SnCdLi<sub>2</sub>S<sub>4</sub> (space group P2<sub>1</sub>) was studied in r2SCAN+rVV10, where its density equals 3.33 g/cm³ and its cohesive energy equals 3.51 eV/atom.